With DFT-PBEsol, we obtain for Au6LiAg (space group Cmmm) (+1.5% uniaxial strain along [010], other dimensions held) a wavenumber of the lowest-lying optical phonon at the Brillouin zone centre (negative if imaginary) of 52.67 cm-1.
Calculations on CoCd2O3 (space group Cc) with DFT-HSE06 (remark: not the ground state) yield a maximum atom-resolved spin moment of 2.576 μ_B.
With AM05, we obtain for TiRhCuAl (space group F-43m) (remark: without LO-TO splitting) a top zone-centre optical mode of 304 cm-1.
With GFN1-xTB (tight binding), we obtain for TiMo2Se6 (space group P3m1) (-1.5% biaxial strain in the (0001) plane) (remark: doubtful: it relaxed to a cell whose proportions differ from the given one's by over 8%) a N(E) within ~0.2 eV of E_F of 0.468 states/eV per atom, a strain energy of 3.763 meV per atom and a mean in-plane stress σ_∥ (positive = tensile) of -2.240 GPa.
Calculations on YMn2Zn (space group R3m) with DFT-PBEsol yield a C13 of 58.98 GPa, a C33 of 142.8 GPa, a C44 of 48.17 GPa, a maximum atom-resolved spin moment of 0.489 μ_B, a Poisson's ratio from the Hill-averaged bulk and shear moduli of 0.256 and a longitudinal sound velocity v_l (polycrystalline) of 4.734 km/s.
Calculations on BaZnGa (space group Imm2) (on the lattice of SrZnGa) with DFT-PBEsol yield an electron-phonon coupling constant λ of 1.195 and an electronic mean free path ℓ at 300 K of 3.278 nm.
Calculations on ε-Co3N with optB86b-vdW yield a N(E) within ~0.2 eV of E_F of 1.251 states/eV per atom, a spin polarisation in the vicinity of the Fermi level of -43.73 % and a maximum atom-resolved spin moment of 0.848 μ_B.
With MACE-MPA-0 (machine-learned potential), we obtain for Ta3N2S (space group P6_3/mmc) a compression modulus of 316 GPa.
With DFT-r2SCAN, we obtain for Ca2PdSn3 (space group Cm) a volume per atom of 25.4 Å³/atom.
Calculations on Hf3C (space group Immm) with MACE-MPA-0 (machine-learned potential) yield a highest phonon frequency at q = 0 for the cell used in the calculation of 545.1 cm-1.
With DFT-PBEsol, we obtain for BaO3 (space group Aea2) (remark: without LO-TO splitting) a top zone-centre optical mode of 915 cm-1.
With DFT-HSE06, we obtain for KGaSnSeS3 (space group P1) (on the lattice of KGaGeSeS3) (remark: without LO-TO splitting) a top zone-centre optical mode of 376 cm-1.
With DFT (LDA), we obtain for Al4AsSb3 (space group P-4m2) an effective mass of electrons of 0.12 m_e.
With DFT-r2SCAN, we obtain for Zr6BSi2 (space group P-62m) a basal-plane resistivity due to electron-phonon scattering at 300 K of 120.4 micro-ohm cm, a c-axis ρ_e-ph at 300 K of 33.96 micro-ohm cm, an electron-phonon coupling constant λ of 0.523 and an electronic mean free path ℓ at 300 K of 3.262 nm.
Calculations on BaMgIn2 (space group Fm-3m) with PET-OMAD-S (machine-learned potential) yield a formation energy per atom of -0.29 eV/atom.
Calculations on CsNaZnS2 (space group I-4m2) with AFQMC yield an E_coh per atom of 2.998 eV/atom.